Ti3Co2Si3 [Cmcm] by DFT (LDA) → near-Fermi-level density of states (DOS, window half-width ≈ 0.4 eV) 0.801 states/eV per atom
Li2ClBr [P-4m2], Te substituting for Br, 1 in 8 by SCAN → net spin magnetisation per cell 1 μ_B, maximum site-projected spin moment 0.452 μ_B